Computed values

compound  space group  method  result
MgTiNi<sub>2</sub> intermetallic  Fm-3m, No. 225  DFT-PBEsol  elastic tensor component C<sub>44</sub> 71.15 GPa; directionally averaged bare plasma frequency 5.059 eV; orientation-averaged ρλ product 7.777 10⁻¹⁶ Ω m²; Voigt-Reuss-Hill Poisson ratio ν<sub>VRH</sub> 0.331; polycrystalline longitudinal sound velocity 5.955 km/s; transverse acoustic velocity v<sub>T</sub> in polycrystalline form 2.995 km/s
InAl<sub>4</sub>P<sub>3</sub>Bi<sub>2</sub>  R3m, No. 160  DFT-PBEsol  elastic tensor component C<sub>44</sub> 24.60 GPa; Voigt-Reuss-Hill Poisson ratio ν<sub>VRH</sub> 0.299; polycrystalline longitudinal sound velocity 4.450 km/s; transverse acoustic velocity v<sub>T</sub> in polycrystalline form 2.384 km/s; elastic Debye temperature θ<sub>D</sub> 269.0 K